Simulation summary

| compound | symmetry | system | method | strain energy [meV/atom] | average in-plane stress (tensile positive) [GPa] |
|---|---|---|---|---|---|
| cubic antiperovskite Sr₃PbO | - | (110)-plane biaxial strain: +2% | PBEsol | 6.852 | 2.007 |
| SrZn₂O₃ | Immm | (001)-plane biaxial strain: -1.5% | MACE-MPA-0 (machine-learned potential) | 3.546 | -2.988 |
| TaP | I41md | +1.6% biaxial strain in the (001) plane, other dimensions held | MACE-MPA-0 (machine-learned potential) | 11.80 | 7.306 |
| ordered Ga₀.₅Al₀.₅As₀.₅Sb₀.₅ | Pmm2 | (001)-plane biaxial strain: -0.5% | PBEsol | 0.420 | -0.478 |